Calculations on AlH3* on Al-terminated Ni2Al3(10-11) with r2SCAN+rVV10//rev-vdW-DF2 (remark: the same calculation in rev-vdW-DF2 missed its lab check on binding energies) yield a ΔG_ads (harmonic approximation, 200 °C, 10 Pa) of -1.39 eV, a ΔG_ads (harmonic approximation, 300 °C, 10 Pa) of -1.13 eV and a ΔG_ads (harmonic approximation, 400 °C, 10 Pa) of -0.88 eV.
With RPBE//rev-vdW-DF2, we obtain for NiCl2 adsorbed on Ni(111) (remark: the same calculation in rev-vdW-DF2 missed its lab check on binding energies) a ΔG_ads (harmonic approximation, 200 °C, 10 Pa) of -0.57 eV, a ΔG_ads (harmonic approximation, 300 °C, 10 Pa) of -0.31 eV and a ΔG_ads (harmonic approximation, 400 °C, 10 Pa) of -0.06 eV.
Calculations on CH3NH2 on η2-CuAl(001) with mixed Al/Cu termination (cell axes ordered b < c < a) with RPBE//rev-vdW-DF2 (remark: the same calculation in rev-vdW-DF2 missed its lab check on binding energies) yield a ΔG_ads (harmonic approximation, 200 °C, 10 Pa) of 0.46 eV, a ΔG_ads (harmonic approximation, 300 °C, 10 Pa) of 0.70 eV and a ΔG_ads (harmonic approximation, 400 °C, 10 Pa) of 0.94 eV.
Calculations on SiBr2 adsorbed on Sc/Si-terminated ScSi(010) (axes c < a < b) with RPBE//rev-vdW-DF2 (remark: the same calculation in rev-vdW-DF2 missed its lab check on binding energies) yield a ΔG_ads (harmonic approximation, 200 °C, 10 Pa) of -1.28 eV, a ΔG_ads (harmonic approximation, 300 °C, 10 Pa) of -1.02 eV and a ΔG_ads (harmonic approximation, 400 °C, 10 Pa) of -0.77 eV.
With r2SCAN+rVV10//rev-vdW-DF2, we obtain for Al(MeCp) adsorbed on Al-terminated D023-ZrAl3(110) (remark: the same calculation in rev-vdW-DF2 missed its lab check on binding energies) a ΔG_ads (harmonic approximation, 200 °C, 10 Pa) of -0.91 eV, a ΔG_ads (harmonic approximation, 300 °C, 10 Pa) of -0.65 eV and a ΔG_ads (harmonic approximation, 400 °C, 10 Pa) of -0.39 eV.
Calculations on MeCpH adsorbed on Hf/N-terminated HfN(100) (MeCpH: 1-methylcyclopentadiene) with r2SCAN+rVV10//rev-vdW-DF2 (remark: the same calculation in rev-vdW-DF2 missed its lab check on binding energies) yield a ΔG_ads (harmonic approximation, 200 °C, 10 Pa) of -0.83 eV, a ΔG_ads (harmonic approximation, 300 °C, 10 Pa) of -0.54 eV and a ΔG_ads (harmonic approximation, 400 °C, 10 Pa) of -0.26 eV.
Calculations on Co(acac)2 adsorbed on the Al/Co termination of CoAl(110) (acac: acetylacetonate) with optB88-vdW//rev-vdW-DF2 (remark: the same calculation in rev-vdW-DF2 missed its lab check on binding energies; the program warned about an electronic state) yield a ΔG_ads (harmonic approximation, 200 °C, 10 Pa) of -1.29 eV, a ΔG_ads (harmonic approximation, 300 °C, 10 Pa) of -0.90 eV and a ΔG_ads (harmonic approximation, 400 °C, 10 Pa) of -0.52 eV.
Calculations on Al(hfac)I2 adsorbed on Al/Cu-terminated θ-CuAl2(101) (hfac: hexafluoroacetylacetonate) with optB88-vdW//rev-vdW-DF2 (remark: the same calculation in rev-vdW-DF2 missed its lab check on binding energies; some starts fell apart, so it may be short-lived) yield a ΔG_ads (harmonic approximation, 200 °C, 10 Pa) of -0.60 eV, a ΔG_ads (harmonic approximation, 300 °C, 10 Pa) of -0.30 eV and a ΔG_ads (harmonic approximation, 400 °C, 10 Pa) of 0.00 eV.
With r2SCAN+rVV10//rev-vdW-DF2, we obtain for Al(Me-amd)I2/NiAl(110) (Al/Ni termination) (Me-amd: N,N'-dimethylacetamidinate) (remark: the same calculation in rev-vdW-DF2 missed its lab check on binding energies; some starts fell apart, so it may be short-lived) a ΔG_ads (harmonic approximation, 200 °C, 10 Pa) of -0.26 eV and a ΔG_ads (harmonic approximation, 300 °C, 10 Pa) of 0.08 eV.
Calculations on iPr-dad adsorbed on Ni/Si-terminated NiSi(010) (axes b < a < c) (iPr-dad: 1,4-diisopropyl-1,4-diazabutadiene) with r2SCAN+rVV10//rev-vdW-DF2 (remark: the same calculation in rev-vdW-DF2 missed its lab check on binding energies) yield a ΔG_ads (harmonic approximation, 200 °C, 10 Pa) of -2.16 eV, a ΔG_ads (harmonic approximation, 300 °C, 10 Pa) of -1.84 eV and a ΔG_ads (harmonic approximation, 400 °C, 10 Pa) of -1.52 eV.
Calculations on AlH2(iPr-amd) adsorbed on Cu(111) (iPr-amd: N,N'-diisopropylacetamidinate) with rev-vdW-DF2 (remark: this method missed its lab check on binding energies; some starts fell apart, so it may be short-lived) yield a ΔG_ads (harmonic approximation, 300 °C, 10 Pa) of -0.14 eV and a ΔG_ads (harmonic approximation, 400 °C, 10 Pa) of 0.13 eV.
With r2SCAN+rVV10//rev-vdW-DF2, we obtain for Sc(Me-amd)3 adsorbed on Al/Sc-terminated Al3Sc(111) (Me-amd: N,N'-dimethylacetamidinate) (remark: the same calculation in rev-vdW-DF2 missed its lab check on binding energies) a ΔG_ads (harmonic approximation, 300 °C, 10 Pa) of -0.51 eV and a ΔG_ads (harmonic approximation, 400 °C, 10 Pa) of -0.14 eV.